Calculated properties

crystal	symmetry	system	functional	remark	mean atomic volume [Å³ per atom]
CdZnO<sub>2</sub>	P3m1	-1% (0001) biaxial strain	LDA	-	13.3
MnFe<sub>6</sub>Pt	P4/mmm	-	PBEsol	doubtful	11.2